DFT results

Formula & Symmetry & Case & Method & Remark & Result \\
\hline
SrCu2S2 & I4/mmm & - & PBEsol & - & m_h* (harmonic average over directions) 1.259 m0; Hill shear modulus 30.84 GPa; aggregate Young's modulus Y (VRH) 82.07 GPa; C11 155.7 GPa; C12 32.45 GPa \\
H4SnNBr3 & R3 & - & r2SCAN & - & m_h* (harmonic average over directions) 0.349 m0 \\
PbMgLa2O5 & Immm & with the lattice vectors of BaMgLa2O5 & PBEsol & - & m_h* (harmonic average over directions) 0.939 m0 \\
Ba2SrZr2TiO9 & P-3m1 & - & SCAN & - & m_h* (harmonic average over directions) 1.247 m0 \\
BI3 & P6_3/m & at a pressure of 4 GPa & TASK & doubtful & m_h* (harmonic average over directions) 1.032 m0 \\
ordered NaAl0.5Ga0.5S0.5Se1.5 & P1 & - & TM & - & m_h* (harmonic average over directions) 0.630 m0 \\
LiRhS2 & R-3m & - & r2SCAN & - & m_h* (harmonic average over directions) 1.572 m0 \\
C9Fe3O9Te2 & P-1 & - & HSE06 & doubtful & m_h* (harmonic average over directions) 3.091 m0 \\
C7H5Br2NO2 & P-1 & - & r2SCAN+rVV10 & - & m_h* (harmonic average over directions) 2.601 m0 \\
ordered PbSe0.5Te0.5 & - & 2D sheet & LDA & doubtful & m_h* (harmonic average over directions) 0.110 m0 \\
ordered Mg0.5Hg0.5S0.75Se0.25 & Cmm2 & - & GAM & - & m_h* (harmonic average over directions) 0.381 m0; Hill shear modulus 18.12 GPa; aggregate Young's modulus Y (VRH) 47.91 GPa; VRH Poisson's ratio 0.322; longitudinal sound velocity v_l (polycrystalline) 3.754 km/s \\
Fr2KGaCl6 & Fm-3m & - & PBEsol & doubtful & m_h* (harmonic average over directions) 2.324 m0 \\
Ca2GaNbO6 & I4/m & - & r2SCAN & doubtful: two programs disagree under PBEsol & m_h* (harmonic average over directions) 2.035 m0 \\
Kr & Fm-3m & - & MS0 & doubtful & m_h* (harmonic average over directions) 2.906 m0 \\
Ba2LaTaO6 & R-3 & under uniaxial strain of +1.5% in the [1-100] direction, other dimensions fixed & r2SCAN & doubtful & m_h* (harmonic average over directions) 1.859 m0 \\
Zn2PN3 & Cmc21 & +2.4% uniaxial strain along [100] & PBEsol & - & m_h* (harmonic average over directions) 0.844 m0; strain energy E_s 4.898 meV atom⁻¹; uniaxial stress σ (positive in tension) 6.357 GPa \\
C2H6Cd & P2_1/c & [010], [100] shear strain component = +6.75% & HSE06+D3 & doubtful & m_h* (harmonic average over directions) 1.254 m0 \\
C2H6Cl5SeTa & Cmc2_1 & +2% (001) biaxial strain & rVV10 & - & m_h* (harmonic average over directions) 4.090 m0; strain energy E_s 0.819 meV atom⁻¹; mean in-plane stress (negative in compression) 0.368 GPa \\
Cs2TlCl5 & I4mm & - & PBEsol & - & m_h* (harmonic average over directions) 2.018 m0; Hill shear modulus 3.18 GPa; aggregate Young's modulus Y (VRH) 8.65 GPa; C11 14.80 GPa; C12 7.42 GPa \\
PbHg2ZnSe4 & R3m & - & mBEEF & - & m_h* (harmonic average over directions) 0.291 m0 \\
zircon-type LuVO4 & - & under uniaxial strain of -1% in the [110] direction & PBEsol & doubtful & m_h* (harmonic average over directions) 6.778 m0 \\
Cs2GeCl5Br & I4mm & under uniaxial strain of +3% in the [001] direction, other dimensions fixed & r2SCAN & doubtful & m_h* (harmonic average over directions) 1.678 m0 \\
Pb3SSe2 & C2/c & - & r2SCAN & doubtful & m_h* (harmonic average over directions) 0.142 m0 \\
AgScSe2 & P4_2/m & - & r2SCAN & - & m_h* (harmonic average over directions) 1.261 m0; Hill shear modulus 3.86 GPa; aggregate Young's modulus Y (VRH) 10.49 GPa; C11 19.56 GPa; C12 9.33 GPa \\